We ran HSE on tin(II) tetrachloroaluminate (C2/c) and found that its calculated smallest direct band-gap energy Eg,dir is 5.04 eV, its calculated band gap with SOC is 4.87 eV and its calculated direct band gap with SOC is 4.92 eV.